AlB2-type TiB2 in P6/mmm | HSE06 (remark: doubtful: it includes the strain energy of another functional's geometry) | E_f: -1.16 eV per atom; vs measured: formation enthalpy = -323.8 kJ/mol, or -1.119 eV/atom (298 K)
BaAg2SiSe4 in I-42m | r2SCAN+rVV10 | E_f: -0.92 eV per atom
Ca2AgMg in Amm2 | MS-PBEl | E_f: -0.17 eV per atom
HgZnSe2 in Pmc21 | HSE06 | E_f: -0.58 eV per atom
YRuZn2 in I4/mmm | revTPSS (remark: doubtful: it includes the strain energy of another functional's geometry) | E_f: -0.25 eV per atom
CdZnSeTe in R3m | WC | E_f: -0.43 eV per atom
ZrTiNbN3 in P3m1 | vdW-DF3-opt1 | E_f: -1.76 eV per atom
In2GaBAs4 in Pmm2 | PBEsol | E_f: -0.02 eV per atom
SrHg2In2 in I4/mmm | MACE-MPA-0 (machine-learned potential) | E_f: -0.33 eV per atom
ZrNbRu2 in P4/mmm | SCAN+rVV10 | E_f: -0.52 eV per atom
Au3PS4 in P-43m | r2SCAN-L | E_f: 0.05 eV per atom
Sc2SbTe in P-6m2 | optPBE-vdW | E_f: -1.11 eV per atom
ordered GeS0.5Se1.5 in Cm | LDA (remark: doubtful: it includes the strain energy of another functional's geometry) | E_f: -0.17 eV per atom
Cd6S5Se in P31m | r²SCAN | E_f: -0.82 eV per atom
SnWS2Te2 in P3m1 | rVV10 | E_f: -0.20 eV per atom
Na3ClBr2 in P-3m1 | HSE06 | E_f: -1.81 eV per atom
HgP2 in Pna21 | PET-OMAD-S (machine-learned potential) | E_f: 0.01 eV per atom
TaTi5C4Si2 in P3m1 | GAM (remark: doubtful: it includes the strain energy of another functional's geometry) | E_f: -0.44 eV per atom
BaCa2S3 in Immm | N12 | E_f: -1.92 eV per atom
Sr2N2Cl in C2/c | PBEsol | E_f: -1.29 eV per atom
CdHg4SeS2Te2 in Cm | r²SCAN | E_f: -0.29 eV per atom
NaGaGe in P63/mmc | SevenNet-l3i5 (machine-learned potential) | E_f: -0.16 eV per atom
Sr2Au3Si in R-3m | r2SCAN+rVV10 | E_f: -0.55 eV per atom
BaRaZrSnO6 in F-43m | MS0 | E_f: -2.96 eV per atom